DD-r²SCANH with spin-orbit coupling predicts that SrBi2O4 (C2/m, No. 12) has a theoretical energy band gap of 4.32 eV.